First-principles data

Within GGA-PBEsol, PbZrO2Se (P4/mmm, tetragonal) (at 7.5 GPa) (remark: without LO-TO splitting) is found to have a highest phonon wavenumber at q = 0 (without LO–TO splitting) of 486 cm-1.
Within r²SCAN, KLaSn2O6 (P4/mmm, tetragonal) (+2.4% biaxial strain in the (001) plane) is found to have an atomic volume of 13.9 Å3/atom.
Within PET-OMat-S (machine-learned potential), AlIn (P4/mmm, tetragonal) (remark: doubtful: it relaxed to a cell whose proportions differ from the given one's by over 8%) is found to have an atomic volume of 22.1 Å3/atom.
Within HSE06@PBE, LuInGa2O6 (R3, rhombohedral) is found to have a calculated VBM–CBM gap of 4.32 eV.
HfTiN2 (P4/mmm, tetragonal) (+3.6% shear strain between [100] and [001]) was studied in GGA-PBE, where its average nearest-neighbor distance equals 2.208 Å, its distance from titanium to the closest atom in its first coordination shell equals 2.208 Å and its longest center-to-vertex distance in the Ti coordination polyhedron equals 2.216 Å.
rock-salt titanium(III) nitride (Fm-3m, cubic) (-2% uniaxial strain along [001]) was studied in GGA-PBE, where its minimum optical phonon frequency ω_min at the Γ point (imaginary modes negative) equals 496.5 cm-1.
In2O3 (diindium trioxide) (Pnma, orthorhombic) was studied in GGA-PBEsol, where its ΔE relative to Ia-3 equals 210.6 meV atom⁻¹.
Within DFT-LDA, TaPdGe (P4/nmm, tetragonal) is found to have a N(E) within ~0.2 eV of EF of 0.658 states/eV per atom.